{"formula": "Ge", "case": "point defect Ta_Ge, +1 charge state, Ta relaxes to an interstitial-like position next to the vacated site", "xc": "DFT-PBEsol", "remark": "from a small supercell, whose images affect the defect strongly", "distance r(Ta–Ge) to the nearest Ge (counting atoms neighbouring Ta or its initial position) [Å]": 2.55, "Ta–Ge distance for the 2nd to 4th nearest Ge atoms among the neighbors of Ta and of its initial site [Å]": 2.63, "distance r(Ta–Ge) to the 5th–6th closest Ge (counting the neighbours of Ta and those of its starting position) [Å]": 2.63, "distance r(Ta–Ge) to the 7th–8th closest Ge (counting the neighbours of Ta and those of its starting position) [Å]": 2.98, "Ta–Ge distance (9th nearest Ge among the neighbors of Ta and of its original site) [Å]": 3.00, "Ta–Ge distance (10th nearest Ge among the neighbors of Ta and of its original site) [Å]": 4.45}